Computed values

Calculations on RbNa2Np2O7 (rubidium sodium neptunium oxide) in I4/mmm, tetragonal with r2SCAN yield a shortest Np–O bond length of 1.96 Å, a shortest Na–O bond length of 2.29 Å and a shortest Rb–O bond length of 3.04 Å.